Calculated properties

PBEsol run on HfCdSi2O7 in C2, No. 5, -0.8% biaxial strain parallel to (100) finished: longest center-to-vertex distance in the Cd coordination polyhedron = 2.257 angstrom, out-of-plane strain normal to (100) = 0.785 %